diffusion of the interstitial F along the coincidence interface of tetragonal MoSi2(110) with β-Si3N4(0001), commensurate 3:1 interface supercell, rotated 29.9°, Si₃N₄ strained 3.1%/2.8% by r2SCAN (remark: this method missed its lab check; an idealized interface; some host atoms leave their sites in the lowest form) => segregation energy from the same defect in bulk MoSi2 (negative if bound) -5.03 eV
diffusion of the interstitial B along the (112)[1-10] symmetric tilt grain boundary in C11b MoSi2 by RPBE (remark: not checked against measurements) => segregation energy from the same defect in bulk MoSi2 (negative if bound) -1.37 eV